Simulation summary

KNb0.5Sb0.5O3–potassium tantalate heterointerface, strained to K0.5Ag0.5TaO3 (001)
functional: a dielectric-dependent hybrid + SOC
valence band step from the second layer to the first layer: -0.227 eV
calculated Eg(first layer): 4.659 eV
calculated Eg(second layer): 3.808 eV